Simulation summary

Mg6NiIn3 (Pnnm) / DFT (r2SCAN) / interband ε2 (3 eV) 9.1 / interband ε2 (5 eV) 2.0
Mg4Ni5Bi4 (R3m) / DFT (r2SCAN) / interband ε2 (0.5 eV) 56 / interband ε2 (0.75 eV) 34 / interband ε2 (1 eV) 18 / interband ε2 (1.25 eV) 11 / interband ε2 (1.5 eV) 9.9 / interband ε2 (2 eV) 9.6
As3P (Pmm2) / DFT (r2SCAN) / interband ε2 (0.5 eV) 71 / interband ε2 (0.75 eV) 48 / interband ε2 (1 eV) 36 / interband ε2 (1.25 eV) 30 / interband ε2 (1.5 eV) 26 / interband ε2 (2 eV) 22
PtCuZn2 (I4/mmm) / DFT (r2SCAN) / interband ε2 (3 eV) 8.0 / interband ε2 (5 eV) 7.4
La12ZnSi5 (Immm) / DFT (r2SCAN) / interband ε2 (3 eV) 12 / interband ε2 (5 eV) 6.2
Mg5Ga3 (I4/mcm) / DFT (r2SCAN) / interband ε2 (0.5 eV) 143 / interband ε2 (0.75 eV) 97 / interband ε2 (1 eV) 67 / interband ε2 (1.25 eV) 51 / interband ε2 (1.5 eV) 36 / interband ε2 (2 eV) 18
Y2RhPtIn4 (Amm2) / DFT (r2SCAN) / interband ε2 (0.5 eV) 40 / interband ε2 (0.75 eV) 35 / interband ε2 (1 eV) 26 / interband ε2 (1.25 eV) 21 / interband ε2 (1.5 eV) 22 / interband ε2 (2 eV) 18
Tm5S7 (C2/m) / DFT (r2SCAN) / interband ε2 (0.5 eV) 1.4 / interband ε2 (0.75 eV) 3.7 / interband ε2 (1 eV) 4.3 / interband ε2 (1.25 eV) 3.2 / interband ε2 (1.5 eV) 3.0 / interband ε2 (2 eV) 1.4
CaLaInAl (F-43m) / DFT (r2SCAN) / interband ε2 (3 eV) 6.6 / interband ε2 (5 eV) 4.4
BaBiAs2 (C2/m) / r2SCAN+rVV10 / interband ε2 (3 eV) 15 / interband ε2 (5 eV) 8.3
YAu2Al2 (P4/nmm) / DFT (r2SCAN) / interband ε2 (3 eV) 9.3 / interband ε2 (5 eV) 7.2
Y3ThRu4 (R-3m) / DFT (r2SCAN) / interband ε2 (0.5 eV) 72 / interband ε2 (0.75 eV) 72 / interband ε2 (1 eV) 39 / interband ε2 (1.25 eV) 26 / interband ε2 (1.5 eV) 18 / interband ε2 (2 eV) 15
Hf2TiRh3 (Immm) / DFT (r2SCAN) / interband ε2 (3 eV) 17 / interband ε2 (5 eV) 12
Ag3HfS4 (P-43m) / r2SCAN+rVV10 / interband ε2 (0.5 eV) 3.7 / interband ε2 (0.75 eV) 0.07 / interband ε2 (1 eV) 0.01 / interband ε2 (1.25 eV) 1.0 / interband ε2 (1.5 eV) 2.7 / interband ε2 (2 eV) 0.27
NbWRhIr (I-4m2) / DFT (r2SCAN) / interband ε2 (3 eV) 23 / interband ε2 (5 eV) 13
Ca2CuSi2 (C2/m) / DFT (r2SCAN) / interband ε2 (0.5 eV) 13 / interband ε2 (0.75 eV) 8.6 / interband ε2 (1 eV) 7.4 / interband ε2 (1.25 eV) 10 / interband ε2 (1.5 eV) 13 / interband ε2 (2 eV) 13
Na2MgRhO4 (P2/m) / DFT (r2SCAN) / interband ε2 (0.5 eV) 4.9 / interband ε2 (0.75 eV) 0.97 / interband ε2 (1 eV) 0.29 / interband ε2 (1.25 eV) 0.27 / interband ε2 (1.5 eV) 1.8 / interband ε2 (2 eV) 2.0
CaCrC (P4/nmm) / r2SCAN+rVV10 / interband ε2 (3 eV) 7.4 / interband ε2 (5 eV) 6.9
Ti4WPd3 (P4/mmm) / DFT (r2SCAN) / interband ε2 (3 eV) 12 / interband ε2 (5 eV) 11
Y2AuAl6Si4 (R-3m) / DFT (r2SCAN) / interband ε2 (0.5 eV) 16 / interband ε2 (0.75 eV) 20 / interband ε2 (1 eV) 16 / interband ε2 (1.25 eV) 13 / interband ε2 (1.5 eV) 17 / interband ε2 (2 eV) 20
FeAu4 (I4/mmm) / DFT (r2SCAN) / interband ε2 (3 eV) 10 / interband ε2 (5 eV) 5.7
Hf2TiAgN (P4/mmm) / DFT (r2SCAN) / interband ε2 (3 eV) 16 / interband ε2 (5 eV) 7.2
La2YAg2 (P21/m) / DFT (r2SCAN) / interband ε2 (0.5 eV) 81 / interband ε2 (0.75 eV) 59 / interband ε2 (1 eV) 41 / interband ε2 (1.25 eV) 34 / interband ε2 (1.5 eV) 27 / interband ε2 (2 eV) 18
Y2RuPd (P4/mmm) / DFT (r2SCAN) / interband ε2 (3 eV) 9.6 / interband ε2 (5 eV) 7.5
Cs2Zn3ScF12 (R-3m) / DFT (r2SCAN) / interband ε2 (0.5 eV) 8.1 / interband ε2 (0.75 eV) 1.6 / interband ε2 (1 eV) 0.13 / interband ε2 (1.25 eV) 0.19 / interband ε2 (1.5 eV) 0.40 / interband ε2 (2 eV) 0.57
NbVCP (P6_3mc) / DFT (r2SCAN) / interband ε2 (0.5 eV) 53 / interband ε2 (0.75 eV) 45 / interband ε2 (1 eV) 41 / interband ε2 (1.25 eV) 33 / interband ε2 (1.5 eV) 26 / interband ε2 (2 eV) 19
CaPd8Cu4 (I4/mmm) / DFT (r2SCAN) / interband ε2 (0.5 eV) 64 / interband ε2 (0.75 eV) 49 / interband ε2 (1 eV) 32 / interband ε2 (1.25 eV) 27 / interband ε2 (1.5 eV) 24 / interband ε2 (2 eV) 19
Ru2TaSn (I4/mmm) / DFT (r2SCAN) / interband ε2 (3 eV) 41 / interband ε2 (5 eV) 12
MgPdIn4 (I4/mcm) / DFT (r2SCAN) / interband ε2 (0.5 eV) 122 / interband ε2 (0.75 eV) 61 / interband ε2 (1 eV) 46 / interband ε2 (1.25 eV) 35 / interband ε2 (1.5 eV) 35 / interband ε2 (2 eV) 28
Mg2HfZr (P21/m) / DFT (r2SCAN) / interband ε2 (3 eV) 12 / interband ε2 (5 eV) 4.9
Pd6AgZn2 (Fmmm) / DFT (r2SCAN) / interband ε2 (3 eV) 9.3 / interband ε2 (5 eV) 5.5
BaSrCuGe3 (Fmmm) / DFT (r2SCAN) / interband ε2 (0.5 eV) 18 / interband ε2 (0.75 eV) 19 / interband ε2 (1 eV) 13 / interband ε2 (1.25 eV) 14 / interband ε2 (1.5 eV) 14 / interband ε2 (2 eV) 15